{"compound": "decomposition of surface-bound MoO(C6H6) to surface-bound Mo(C6H6) and oxygen adatom on Mo(111)", "method": "rev-vdW-DF2", "remark": "this method missed its lab check", "forward activation barrier from the adsorbed reactant [eV]": 0.75}
{"compound": "gas-phase reaction Al(N(CH3)2)2F → Al(N(CH3)2)(CH3N)F + CH3", "method": "ωB97M(2)//PBE0-D3(BJ)", "remark": "not checked against measurements", "enthalpy change for the reaction at 298 K [kJ/mol]": 372.5}